Simulation summary

| compound | symmetry | system | theory | remark | result |
|---|---|---|---|---|---|
| La₄RuAu₃ | Pmm2 | - | r²SCAN | - | density of states within about 0.4 eV of the Fermi level 0.709 states/eV per atom; shear modulus (Hill average) 20.15 GPa; Young's modulus (Hill average) 55.09 GPa; Poisson's ratio (Hill average) 0.367; longitudinal speed of sound in a polycrystal 3.144 km/s; transverse speed of sound in a polycrystal 1.442 km/s |
| Rh₃Se₈ | R3̄ | Ni substitutional on Rh (Ni_Rh), 1 in 9 | HSE06 | - | density of states within about 0.4 eV of the Fermi level 0.206 states/eV per atom; spin polarisation near the Fermi level -7.52 %; net spin moment of the cell 1.94 μB; largest spin moment on one atom 1.419 μB |
| HfTiNi2Si8 | P1 | neutral Ni vacancy (5-fold site), 36-atom cell | r²SCAN+rVV10 | - | density of states within about 0.4 eV of the Fermi level 0.363 states/eV per atom |
| La₃AuAl₃ | C2/m | neutral La vacancy (V_La) (next to 5 Al, 4 Au and 2 La), 42-atom cell | r²SCAN | - | density of states within about 0.4 eV of the Fermi level 0.646 states/eV per atom |
| TiAgAl2 | P4mm | neutral Al vacancy (next to 8 Al and 4 Ti), 32-atom cell | HISS | - | density of states within about 0.4 eV of the Fermi level 0.443 states/eV per atom |
| full-Heusler VCo₂Ga | - | Zn substitutional on Co (Zn_Co), 1 in 16 | BEEF-vdW | - | density of states within about 0.4 eV of the Fermi level 0.654 states/eV per atom; spin polarisation near the Fermi level 43.35 %; net spin moment of the cell 14.99 μB; largest spin moment on one atom 1.010 μB |
| IrCoPbO₆ | P312 | neutral Co interstitial (Coᵢ), 27-atom cell | HSE06 | doubtful: the cells may be in different spin or electronic states, so their differences needn't come from the stated change | density of states within about 0.4 eV of the Fermi level 0.085 states/eV per atom |
| Ta₄GaAlC₂ | P6̄m2 | - | PBEsol | - | density of states within about 0.4 eV of the Fermi level 0.331 states/eV per atom |
| Nb3Au | Pm-3n | Sb substituting for Nb, 2.08% Sb | HSE06 | - | density of states within about 0.4 eV of the Fermi level 0.850 states/eV per atom |
| Sr₂ScZrO₆ | P2₁/c | - | HISS | - | density of states within about 0.4 eV of the Fermi level 0.657 states/eV per atom |
| LaYBi₂ | R3̄m | neutral Li interstitial defect (Liᵢ), 28-atom cell | r²SCAN+SOC | - | density of states within about 0.4 eV of the Fermi level 0.205 states/eV per atom |
| Zr4C3P | R-3m | neutral N interstitial, 32-atom cell | vdW-DF3-opt1 | - | density of states within about 0.4 eV of the Fermi level 0.198 states/eV per atom |
| V₂MoRu₃ | P4/mmm | - | PBEsol | - | density of states within about 0.4 eV of the Fermi level 1.098 states/eV per atom |
| Y₂Fe₃Al | R3̄m | neutral Y vacancy (V_Y), 24-atom cell | LDA | - | density of states within about 0.4 eV of the Fermi level 1.104 states/eV per atom; spin polarisation near the Fermi level -38.46 %; largest spin moment on one atom 1.990 μB |
| ScZr₃N | Pm3̄m | - | HSE06 | - | density of states within about 0.4 eV of the Fermi level 0.739 states/eV per atom |
| BaGa₃Al₄ | P4/mmm | neutral H interstitial defect (Hᵢ), 32-atom cell | AM05 | - | density of states within about 0.4 eV of the Fermi level 0.249 states/eV per atom |
| Co2AlSi2 | P-3m1 | Nb substituting for Co, 1 in 12 | PBEsol | - | density of states within about 0.4 eV of the Fermi level 0.318 states/eV per atom |
| VMo8 | I4/mmm | neutral Mo vacancy (next to 8 Mo), 27-atom cell | r²SCAN | - | density of states within about 0.4 eV of the Fermi level 0.663 states/eV per atom |
| ScTaFe₄ | F4̄3m | neutral C interstitial defect (Cᵢ), 24-atom cell | BEEF-vdW | - | density of states within about 0.4 eV of the Fermi level 0.868 states/eV per atom; spin polarisation near the Fermi level -14.69 %; net spin moment of the cell 24.59 μB; largest spin moment on one atom 2.039 μB |
| W₄Mo | I4/m | neutral W vacancy (V_W), 25-atom cell | PBEsol | - | density of states within about 0.4 eV of the Fermi level 0.530 states/eV per atom |
| Hf₂NbPd₉ | P4/mmm | Mo substitutional on Hf (Mo_Hf), 1 in 4 | r²SCAN+rVV10 | - | density of states within about 0.4 eV of the Fermi level 0.446 states/eV per atom; spin polarisation near the Fermi level 47.09 %; net spin moment of the cell 4.655 μB; largest spin moment on one atom 2.558 μB |
| Pt₇Cu₅ | P4mm | Ni substitutional on Pt (Ni_Pt) (site 4 of 7), 14.3% Ni | r²SCAN-L | - | density of states within about 0.4 eV of the Fermi level 0.938 states/eV per atom; spin polarisation near the Fermi level -12.62 %; net spin moment of the cell 1.358 μB; largest spin moment on one atom 0.708 μB |
| BaAlGe | P-6m2 | neutral Al vacancy, 24-atom cell | LDA | - | density of states within about 0.4 eV of the Fermi level 0.546 states/eV per atom |
| SnGe15 | P-42m | In substituting for Ge (site 1 of 6), 3.33% In | LDA | - | density of states within about 0.4 eV of the Fermi level 0.104 states/eV per atom |
| SrZn5 | P6/mmm | - | WC | - | density of states within about 0.4 eV of the Fermi level 0.373 states/eV per atom |
| HfZr₅Ga₂O₂ | Amm2 | - | PBEsol | - | density of states within about 0.4 eV of the Fermi level 0.563 states/eV per atom; energy of mixing from Zr3GaO and Hf3GaO in the Cmcm structure -0.744 meV/atom |
| HfTaV₂Ge₂ | P4mm | - | HSE06 | - | density of states within about 0.4 eV of the Fermi level 0.307 states/eV per atom |
| WGe₂ | I4/mmm | Sb substitutional on Ge (Sb_Ge), 1 in 18 | r²SCAN | - | density of states within about 0.4 eV of the Fermi level 0.231 states/eV per atom |
| Ca₂PtAl₃ | R3̄m | - | rev-vdW-DF2 | - | density of states within about 0.4 eV of the Fermi level 0.473 states/eV per atom |
| NiIn3 | P42/mnm | Cd substituting for In (6-fold site), 1 in 24 | optPBE-vdW | - | density of states within about 0.4 eV of the Fermi level 0.475 states/eV per atom |
| Bi₃Te₄ | - | I substitutional on Te (I_Te) (6-fold site) in a sheet, 25% I | WC | doubtful | density of states within about 0.4 eV of the Fermi level 0.566 states/eV per atom |
| Fe₆GaGe | P6̄m2 | neutral Ge-on-Fe antisite defect (Ge_Fe) (site 2 of 2), 24-atom cell | HSE06 | - | density of states within about 0.4 eV of the Fermi level 0.328 states/eV per atom; spin polarisation near the Fermi level -28.00 %; net spin moment of the cell 47.23 μB; largest spin moment on one atom 2.982 μB |